Calculated properties

tetragonal HfZrN2 [P4/mmm, tetragonal] (ordering with P4/mmm symmetry, 22% of pairs unlike) was studied in DFT (PBEsol), where its density equals 10.69 g/cm³, its mean distance to the nearest neighbour equals 2.247 Å, its lattice constant a equals 3.195 Å and its lattice constant c equals 13.60 Å. Within DFT (PBEsol), Co6MoSi6 [P6/mmm] is found to have a volume of 11.3 Å³/atom.